Cr2KF6 (space group P-1) (gap: HSE06, wavelength: 589, thickness: 500) was studied in r2SCAN+U with independent particles and HSE06's gap, where absorption reaches 1 per μm, where its photon energy at which absorption reaches 1 per μm equals 2.78 eV.

La2CBr2 (space group P-3m1) (compare: mixture) was studied in DFT (PBEsol), where its volume in PBEsol equals 28.42 Å³ per atom and its formation energy in PBEsol equals -1.147 eV per atom.